Computed values

Ga3Al2N2P3 in I-4m2, neutral Ga interstitial, 50-atom cell by DFT-HSE06 → theoretical largest spacing between adjacent energy levels near the Fermi level 0.642 eV, theoretical highest occupied to lowest unoccupied eigenvalue gap 0.000 eV
Cr2WMoN4 in #156, Sn incorporated on the Cr sublattice (site 2 of 4), 8.33% Sn substitution by DFT-HSE06 (remark: doubtful) → M_tot per cell 15.31 μ_B, largest on-site spin moment 2.744 μ_B
wurtzstannite Cu2ZnGeS4, W incorporated on the Zn sublattice, substituted fraction x = 1/4 by DFT-PBEsol → theoretical highest occupied to lowest unoccupied eigenvalue gap 0.132 eV
KNaCu2Te2 in P-3m1, (11-20) surface, 4.4 Å film by DFT-PBEsol → E_surf 0.43 J m⁻²
MgScPd4Ga2 in #166, neutral vacancy on the Sc sublattice, 32-atom host supercell by DFT-HSE06 → near-Fermi-level density of states (DOS, window half-width ≈ 0.4 eV) 0.367 states/eV per atom
NaNiO6I in P312, (11-20) surface, 9.9 Å film by DFT-HSE06 → electron affinity χ 5.99 eV
Y2NiZn in #225 by DFT-r2SCAN → near-Fermi-level density of states (DOS, window half-width ≈ 0.2 eV) 0.573 states/eV per atom, Fermi-surface average of v_F 4.477 10⁵ m/s
MgZn3O4 in C2/m, (100) surface, 11.0 Å film by DFT-r2SCAN → ionization potential (IP) 6.04 eV